First-principles data

Crystal & Symmetry & Method & Result \\
\hline
HgCaO₂ & R-3m & an optimally tuned hybrid (PBE-based, with a spin-orbit correction) & theoretical excess of the least direct gap over the band gap, by the optimally tuned hybrid 0.44 eV \\
orthorhombic SrPbO3 & Pnma & an optimally tuned hybrid (PBE-based, with a spin-orbit correction) & theoretical excess of the least direct gap over the band gap, by the optimally tuned hybrid 0.00 eV \\
ReLaCs₂O₆ & Fm-3m & an optimally tuned hybrid (PBE-based, with a spin-orbit correction) & theoretical excess of the least direct gap over the band gap, by the optimally tuned hybrid 0.03 eV \\
In₃O₄F & C2/m & an optimally tuned hybrid (PBE-based, with a spin-orbit correction) & theoretical excess of the least direct gap over the band gap, by the optimally tuned hybrid 0.46 eV \\
TaTl₃S₄ & I-43m & an optimally tuned hybrid (PBE-based, with a spin-orbit correction) & theoretical excess of the least direct gap over the band gap, by the optimally tuned hybrid 0.25 eV \\
Ta₂BiLuO₈ & P2 & an optimally tuned hybrid (PBE-based, with a spin-orbit correction) & theoretical excess of the least direct gap over the band gap, by the optimally tuned hybrid 0.13 eV \\
CaF₂·6H₂O & R-3 & an optimally tuned hybrid (PBE-based) & theoretical excess of the least direct gap over the band gap, by the optimally tuned hybrid 0.02 eV; tuned share of exact exchange at short range 41.8 %; spread of the Wannier function that it's tuned on 1.63 Å² \\
vacancy-ordered double perovskite Cs2PdBr6 & Fm-3m & an optimally tuned hybrid (PBE-based, with a spin-orbit correction) & theoretical excess of the least direct gap over the band gap, by the optimally tuned hybrid 0.12 eV \\